Calculated properties

Fe [Im-3m], in shear on (110) along [1-10], other stresses relaxed / DFT-PBEsol / bond length d of the most stretched Fe–Fe pair at a shear strain of 0% 2.788 Å / bond length d of the most stretched Fe–Fe pair at a shear strain of 1.4% 2.808 Å / bond length d of the most stretched Fe–Fe pair at a shear strain of 3.5% 2.839 Å / bond length d of the most stretched Fe–Fe pair at a shear strain of 7% 2.895 Å / bond length d of the most stretched Fe–Fe pair at a shear strain of 10.5% 2.955 Å / bond length d of the most stretched Fe–Fe pair at a shear strain of 14% 3.021 Å